DFT results

Crystal	Symmetry	System	Method	Remark	Result
TaZrC2	Pmmn	same cell size and shape as TaNbC2	HSE	-	calculated band gap 0.0 eV
η-Ti3N2	-	-	HSE	-	density of states within about 0.2 eV of the Fermi level 0.258 states/eV per atom
WMo2	Fmmm	-	GGA-PBEsol	-	bulk modulus 295 GPa
vanadium aluminium carbide MAX phase	P6_3/mmc	under uniaxial strain of -3% in the [11-20] direction	SOGGA	-	volume 11 Å³/atom
Sc3AlN4	R-3m	+2% biaxial strain in the (0001) plane	AM05	doubtful: the gap is so narrow that the bands may be crossed or inverted	calculated smallest direct gap 1.415 eV
Hf2Ta2CN3	P3m1	-	SevenNet-l3i5 (machine-learned potential)	-	formation energy -1.3 eV/atom
zirconium orthogermanate	I4_1/a	-	DD-r2SCANH	-	calculated band gap 6.7 eV
Ni3Co2Cu	P-3m1	same cell size and shape as Ti3Co2Cu	GGA-PBEsol	-	magnetic moment 0.9 μB/atom
VTiCN	R3m	at 2.5 GPa	GGA-PBEsol	-	lowest optical phonon at the zone centre (negative if imaginary) 203.0 cm⁻¹
LaAgGa2Al	I-4m2	-	HSE	-	density of states within about 0.2 eV of the Fermi level 0.202 states/eV per atom
Zn8S3SeTe4	P3m1	-	r²SCAN	-	density 5.144 g/cm³; mean distance to the nearest neighbour 2.440 Å; lattice constant a 4.093 Å; lattice constant c 26.90 Å; mean distance from the Zn site to its 4 nearest neighbours 2.516 Å
WTlOI2Br2	C2/m	-	LDA	-	density of states within about 0.4 eV of the Fermi level 0.545 states/eV per atom; shear modulus (Hill average) 25.60 GPa; Young's modulus (Hill average) 64.56 GPa; highest zone-centre vibration of the computed cell 594.1 cm⁻¹; Poisson's ratio (Hill average) 0.261
MgGa2PbN4	I-42m	-	LDA	-	hole mass (harmonic mean over directions) 0.240 m_e
Ru3Al2Si	Cmmm	-	HSE	without LO-TO splitting	highest zone-center phonon 362 cm-1
SrMoF6	I4/m	-	optB88-vdW	-	magnetic moment 0.2 μB/atom
PbSi7C8	F-43m	-	HSE	-	calculated smallest direct gap 2.312 eV
BaAgAuF6	C2	+2.25% [001]/[010] shear strain	SevenNet-l3i5 (machine-learned potential)	-	energy relative to the unstrained cell 0.058 meV/atom; shear stress 0.043 GPa
K2Na2MgZn3P4	Fmm2	+3% axial strain along [100] at fixed cross-section	r²SCAN	-	lowest optical phonon at the zone centre (negative if imaginary) 88.08 cm⁻¹
Ga4Al2BP7	R3m	-	PET-OMAD-S (machine-learned potential)	-	volume 19 Å³/atom
Ba2MgO3	Immm	-	WC	doubtful	hole mass (harmonic mean over directions) 1.317 m_e
Mg4GeSe4S	Cm	-	PET-OMAD-S (machine-learned potential)	-	shear modulus (Hill average) 41.53 GPa; Young's modulus (Hill average) 102.7 GPa; highest zone-centre vibration of the computed cell 246.4 cm⁻¹; energy of mixing from Mg4GeS5 and Mg4GeSe5 in the I4 structure 5.602 meV/atom; Poisson's ratio (Hill average) 0.236; longitudinal speed of sound in a polycrystal 5.287 km/s
B7NP6	I-4m2	-3.6% uniaxial strain along [001], other dimensions held	PET-MAD-S 1.6 (machine-learned potential)	-	energy relative to the unstrained cell 16.80 meV/atom; uniaxial stress, positive in tension -13.85 GPa
Pt3TeS5	Cm	+1.5% uniaxial strain along [010]	r2SCAN+D3(BJ)	-	volume 20 Å³/atom
Ba3CaO4	Cmmm	-	r2SCAN+D3(BJ)	-	formation energy -2.8 eV/atom
marcasite-type ruthenium dinitride	-	external pressure of 6 GPa	optB88-vdW	-	volume 9 Å³/atom
LaPbSOCl	Pm	-	SevenNet-0+D3(BJ) (machine-learned potential)	-	formation energy -2.0 eV/atom
SnGe6Si	P3m1	at 1.5 GPa	PBEsol0	-	calculated band gap 0.0 eV
BaCaMg	I4mm	-1% (110) biaxial strain	PET-OMat-S (machine-learned potential)	-	volume 41 Å³/atom
ZrV3CN3	Amm2	-	r²SCAN	-	density 6.383 g/cm³; mean distance to the nearest neighbour 2.032 Å; lattice constant a 3.033 Å; lattice constant b 8.497 Å; lattice constant c 6.017 Å; mean distance from the V site to its 6 nearest neighbours 2.116 Å
NbWC	P3m1	-	MS2	-	density of states within about 0.2 eV of the Fermi level 0.357 states/eV per atom; mean Fermi velocity 6.372 10⁵ m/s
AlGa3O4	C2	-	GGA-PBEsol	-	lowest optical phonon at the zone centre (negative if imaginary) 98.03 cm⁻¹; mean electronic relative permittivity 4.685; long-wavelength refractive index (mean over directions) 2.165
Ta3P5	Cmcm	-1.5% biaxial strain in the (010) plane	HISS+SOC	-	volume 18 Å³/atom